First-principles data

BaCaHf$_2$O$_6$ (Amm2); DFT (LDA); E$_f$: -3.64 eV/atom
Cu$_3$Ni (Cmmm); PW91 (remark: doubtful: it includes the strain energy of another functional's geometry); E$_f$: 0.02 eV/atom
NaAgSe (P4/nmm); DFT-PBE; E$_f$: -0.62 eV/atom
HfPtSe4 (P2/m); rev-vdW-DF2 (remark: doubtful: it includes the strain energy of another functional's geometry); E$_f$: -0.81 eV/atom
Zr2TiVSi4 (Pmm2); DFT-PBEsol; E$_f$: -0.58 eV/atom
ILaNaP (P4/mmm); DFT-PBE; E$_f$: -1.24 eV/atom
Pt5S7Se3 (P3m1), P3m1 order with 20% unlike pairs; DFT (LDA) (remark: doubtful: it includes the strain energy of another functional's geometry); E$_f$: -0.48 eV/atom
FNTi (F$\bar{4}$3m); DFT-PBE; E$_f$: -1.84 eV/atom